Computed values

r2SCAN with HSE06 band edges run on MgAg/SiGe(110) (remark: this method failed its lab check) finished: electron barrier = 0.71 eV, hole barrier = 0.33 eV